DFT results

orthorhombic Al2Ca2O5 (Ima2, #46) by MS-B86bl => E_f -2.9 eV per atom; vs observed: Al2Ca2O5 (phase not stated): formation enthalpy -707 kcal/mol (298 K)
Sc3Al2GaN6 (P3m1) by r2SCAN+D3(BJ) => E_f -1.6 eV per atom
Rb3K3TeS2Se3 (R3) by PET-MAD-S 1.6 (machine-learned potential) => E_f -1.1 eV per atom
tetragonal AgPdPtSi (P4mm, #99) by DFT (PBEsol) => E_f -0.4 eV per atom